Computed values

| crystal | symmetry | system | theory | remark | enthalpy of solution at saturation [eV] | solute-induced volume change [Å³ per solute atom] |
|---|---|---|---|---|---|---|
| Bi5La3Ti | P63/mcm | dilute Pt dopant | r2SCAN+rVV10 | it replaces Bi | 1.41 | -5.4 |
| InMg2Sc3 | P-3m1 | dilute Al dopant | r2SCAN | it replaces In | 0.05 | -6.4 |
| orthorhombic Pt3Si | - | dilute Ba dopant | r2SCAN | it replaces Si | 5.06 | 20.0 |
| Chevrel-phase Mo3S4 | - | dilute Si dopant | r2SCAN | it replaces S | 2.24 | 2.2 |
| Ta2N | P-31m | dilute S solute | r2SCAN | it replaces N | 2.44 | 11.0 |
| titanium trialuminide (TiAl3) | I4/mmm | dilute Mg dopant | r2SCAN | it replaces Ti | 0.50 | 6.0 |
| CCr2V | Cmcm | dilute Al dopant | r2SCAN | it replaces V | 0.16 | 1.1 |
| AlCo2Si2 | P-3m1 | dilute As dopant | r2SCAN | it replaces Si | 1.79 | 2.9 |
| N8Ti7Zr | Fm-3m | dilute Cu dopant | r2SCAN | it replaces Zr | 1.16 | -4.7 |
| Cu4Ge4Y3 | Immm | dilute substitutional B impurity at the Ge site (B_Ge) | r2SCAN | - | 1.30 | -10.0 |
| NiPtSi2 | P21/m | dilute substitutional B impurity at the Si site (B_Si) | r2SCAN | - | 1.09 | -6.6 |
| rock-salt ZrN | Fm-3m | dilute Sn solute | r2SCAN | it replaces Zr | 3.51 | 2.3 |